Computed values

Formula  Case  Functional  Remark  Result
uncovered W(100) substrate  one impact of a neutral 8 eV He atom, incident along the normal, on a line that passes 0.55 Å from W at the top and 1.49 Å from W 1.5 Å below the top, slab at 0 K  r2SCAN molecular dynamics  the error in the total energy is over a tenth of the energy lost; one trajectory, not a mean  final E_k(remaining atoms) at t = 100 fs 0.12 eV; change in potential energy ΔU at the end of the trajectory, t = 100 fs 0.35 eV; energy extracted by the damping forces emulating the rest of the solid over the whole 100 fs run 0.01 eV
bare Pt(111)  one impact of a neutral 4 eV Xe atom, incident at 45° from the normal, on a line that passes 1.53 Å from Pt at the top and 1.54 Å from Pt at the top, slab at 0 K  r2SCAN molecular dynamics  one trajectory, not a mean  final E_k(remaining atoms) at t = 502 fs 0.46 eV; change in potential energy ΔU at the end of the trajectory, t = 502 fs 0.59 eV; energy extracted by the damping forces emulating the rest of the solid over the whole 502 fs run 0.51 eV